crystal & system & functional & remark & N Bader charge (core-hole state, incl. hole charge) [e] \\
\hline
(0001) surface of β-Si$_3$N$_4$ with NH$_2$ and NH coverages of 6.0 and 6.0 nm⁻² & surface N atom (bonded to H and Si, and to Sb of the adsorbate; accepting an H bond from N, donating an H bond to N; level with the adsorbate-free surface's top heavy atom) beside the adsorbed product of the step N-H* + Sb(NMe2)3 → N-Sb(NMe2)2* + HNMe2, adsorbate coverage of 0.67 per nm² & r2SCAN on r2SCAN+rVV10 geometries & the product may have lower forms; less sure, as electrons probably drifted into a level that the hole pulls down & -1.46 \\